Calculated properties

| Crystal | Space group | Case | Functional | Hole eff. mass (directional harmonic avg.) [mₑ] |
|---|---|---|---|---|
| Ba2CuAgSb2 | P-6m2 | 1 + 1 superlattice | hybrid DFT (HSE06) | 0.119 |